Computed values

Formula, Space group, System, Functional, Result
ScPb2TaO6, P4/mbm, "uniaxial [100] strain of -3%, laterally clamped", GGA-PBEsol, "energy relative to the unstrained cell 11.79 meV/atom; uniaxial stress, positive in tension -9.249 GPa"
21H-silicon carbide, -, -1.5% (0001) biaxial strain, EDIP (force field), "energy relative to the unstrained cell 7.643 meV/atom; mean in-plane stress, positive in tension -7.993 GPa"